DFT results

With r²SCAN, we obtain for VMnCuS4 (space group Imma, no. 74) a √⟨u²⟩ per Cartesian component for Cu at 298 K of 0.094 Å, a √⟨u²⟩ per Cartesian component for Mn at 298 K of 0.080 Å, a √⟨u²⟩ per Cartesian component for V at 298 K of 0.091 Å and a √⟨u²⟩ per Cartesian component for S at 298 K of 0.083 Å.